## Fe3Ge (Fm-3m), +0.5% uniaxial strain along [111]
MS2 results
theoretical band-gap energy: 0.00 eV